Within r2SCAN, a (010)-oriented surface of SrPd (Cmcm) is found to have a work function Φ of 2.53 eV.